DFT-r2SCAN gives the (010) surface of BaSi2O4(OH)2·2H2O [P21/c] (ending in H (out of OH) over O, H, O (out of OH) and H, from the bulk band edges) a VBM depth below vacuum of 6.94 eV. DFT-HSE06 gives the (0001) surface of SrZnPdF6 [P312] (ending in half a plane of ZnPd over 3 F, from the bulk band edges) a VBM depth below vacuum of 7.95 eV. DFT-r2SCAN gives the VMg₂BiO₆(301) surface [Pnma, No. 62] (a half layer of O termination above a half layer of O and Mg, from the bulk band edges) a VBM depth below vacuum of 6.74 eV. r2SCAN+rVV10 predicts that the Al₄MnZnSe₈(100) surface [P4̄, No. 81] (2 Se (out of 3 Se) termination above MnAl₂, from the bulk band edges) has a VBM depth below vacuum of 6.92 eV.